Calculated properties

With GGA-PBEsol, we obtain for Nb6PdGa in P-3 an average volume per atom of 16.8 Å^3/atom.
With GGA-PBEsol, we obtain for Sc2Ni2Se7 in Fd-3m a density of electronic states g(E) within roughly 0.4 eV on either side of the Fermi level of 0.406 states/eV per atom.
With GGA-PBEsol, we obtain for BaSrZrTiO6 in F-43m (+1.5% [001] uniaxial strain) (remark: doubtful) a m_h* (harmonic average over directions) of 1.218 m_e.
Calculations on ZrSn5Ga2O2 in Amm2 with r2SCAN+D3(BJ)-ATM (remark: doubtful) yield a density of electronic states g(E) within roughly 0.2 eV on either side of the Fermi level of 0.311 states/eV per atom.
With r²SCAN, we obtain for AgSnSb in F-43m a ρ of 7.338 g/cm^3, an average nearest-neighbor distance of 2.947 Å, a lattice constant a of 6.806 Å and an average of the 8 shortest interatomic distances from the Ag site of 2.947 Å.
With GGA-PBEsol, we obtain for CoNi3Pd2 in P3m1 a computed band gap of 0.00 eV.
With GGA-PBEsol, we obtain for silver thioarsenate in I-42m a computed band gap of 0.19 eV.
With TM, we obtain for Mg2SnZnO4 in P2/m a computed band gap of 0.52 eV.
Calculations on In3Te4 in R-3m (applied [11-20]–[0001] shear of +4.5%) with r2SCAN+D3(BJ) yield a computed band gap of 0.00 eV.
Calculations on Cs2NaNF6 in Fm-3m (at a pressure of 3 GPa) with DD-PBE0 yield a computed minimum direct energy gap of 5.986 eV.
With GGA-PBEsol, we obtain for PdPtSi2 in P4mm (+1% strain along [100], no Poisson relaxation) a density of electronic states g(E) within roughly 0.2 eV on either side of the Fermi level of 0.191 states/eV per atom, a ⟨v_F⟩ of 7.316 10⁵ m/s, a strain energy per atom of 1.026 meV atom⁻¹ and a σ_uniaxial (tensile > 0) of 2.249 GPa.
With r²SCAN, we obtain for V5Mn4Cu in P4/mmm (lattice parameters set to Ti5Mn4Cu values) an average nearest-neighbor distance of 2.561 Å and a mean radius of the first coordination shell around the vanadium site of 2.721 Å.
Calculations on RbIn2TiCl6 in R3 with GGA-PBEsol yield a lattice constant a of 7.499 Å, a c-axis length of 18.74 Å, a ρ of 3.143 g/cm^3, an average nearest-neighbor distance of 2.613 Å, a min. In–1NN distance of 3.049 Å and a first-shell In bond distance (max.) of 3.187 Å.
Calculations on Li3MgAl4 in P-4m2 with r²SCAN yield an average volume per atom of 16.8 Å^3/atom.
Calculations on InAlPAs in P3m1 (+1.5% [1-100] uniaxial strain) with r²SCAN yield an average volume per atom of 24.4 Å^3/atom.
Calculations on In2Ga2PSb3 in P3m1 (lattice parameters set to In2Ga2AsSb3 values) with r²SCAN yield a K_0 of 45 GPa.